Simulation summary

Formula  Symmetry  System  Method  Remark  Result
HF adsorbate on a bare silicon (100) substrate, p(2×2) buckled-dimer surface  -  coverage 0.85 per nm², reacted: split into F (on Si) and H (on Si), 1 F-H bond opened  rev-vdW-DF2//r2SCAN+rVV10  the same calculation in r2SCAN+rVV10 missed its lab check; other products may be lower  reactive adsorption energy from the gas (negative if exothermic) -2.81 eV
wurtzite AlN  P63mc, no. 186  carbon on the nitrogen site, defect charge of -1  r2SCAN  -  displacement of C from the lattice site 0.03 Å
gas-phase reaction MoBr5 → MoBr4 + Br  -  -  r2SCAN-D4//PBE0-D3(BJ)  -  bond dissociation enthalpy at 298 K 138.3 kJ/mol
Cl adatom overlayer on Al/Ir-terminated IrAl(110)  -  cell cross-section 1.02 nm^2  r2SCAN+rVV10//rev-vdW-DF2  not checked against measurements; lies above a mixture of thinner and denser layers in rev-vdW-DF2  mean formation energy per adsorbate (10.8 per nm², against Cl2(g)) -1.66 eV
α-Al2O3  R-3c  Mg on Al's site next to a vacancy of O, charge 0, spin 1/2, about C1 symmetry, nucleus: O with 4 Al at 1.88 to 1.96 Å, 4.2 Å from the atom with the most spin  HSE06  -  principal ¹⁷O hyperfine value (smallest in size) -23.1 MHz; principal ¹⁷O hyperfine value (middle in size) -23.1 MHz; principal ¹⁷O hyperfine value (largest in size) -37.7 MHz; core-polarization part of the isotropic ¹⁷O hyperfine coupling 3.36 MHz
β-Si3N4  -  nitrogen vacancy, charge-state-specific ground-state geometry  DD-r2SCAN  not checked against measurements  relaxation volume (charge 0) -1.9 Å³
monoclinic ZrO2  P21/c  N on O's site next to interstitial H, charge -1, spin 1/2, on the O site with 3 Zr at a mean 2.09 Å, about C1 symmetry, nucleus: Zr with 7 O at 2.03 to 2.30 Å, 3.97 Å from the atom with the most spin  HSE06  hardly checked against measurements for such a metal; this charge is never the stable one; the orbital term is left out, and may be large; the isotropic part lacks core polarization  axial ⁹¹Zr hyperfine coupling b (A∥ = a + 2b) 0.90 MHz
rock-salt ZrC  Fm-3m  r2SCAN structure  HSE06  -  product ρλ of resistivity and mean free path (constant mean free path) 32.4 ×10⁻¹⁶ Ω m²
clean (0001) surface of ruthenium  -  reaction HfCp(NMe2)3 → C11H22HfN3* + H* (by C-H scission; HfCp(NMe2)3 = (cyclopentadienyl)tris(dimethylamido)hafnium) at a full inhibitor layer of methanethiol (bound by MeSH → CH3S* + ½ H2; 6.3 per nm²), 1.57 nm² slab cell, gas phase at 10 Pa  transition-state theory on optB88-vdW//r2SCAN+rVV10  not checked against measurements; a product has no bond to the surface, and might desorb; an unconfirmed saddle; the inhibitors move aside, over an unknown barrier; with estimated vibrations  log10 of the reverse rate constant in s⁻¹ (250 °C) 8.9
SiCl3CH3 surface species on a Mo5Si3(110) slab with silicon termination  -  -  rev-vdW-DF2  -  C-H bond length within the adsorbate 1.10 Å; C-Si bond length within the adsorbate 1.85 Å; longest Si-Cl bond length within the adsorbate 2.06 Å
reaction Pt(Cp)* + H* → Pt* + CpH* on Si-terminated PtSi(011) (axes b < a < c)  -  -  harmonic transition-state theory on optB88-vdW//rev-vdW-DF2  the same calculation in rev-vdW-DF2 missed its lab check on barriers; only an estimate, as no saddle converged  log10 of the forward rate constant in s⁻¹ (200 °C, per site at unit coverages) -0.9; log10 of the forward rate constant in s⁻¹ (300 °C, per site at unit coverages) 1.8; log10 of the forward rate constant in s⁻¹ (400 °C, per site at unit coverages) 3.7; log10 of the backward rate constant in s⁻¹ (300 °C, per site at unit coverages) 3.0
gas-phase reaction WOI2 → WI2 + O  -  -  RPBE//PBE0-D3(BJ)  not checked against measurements  reaction enthalpy at 298 K 743.3 kJ/mol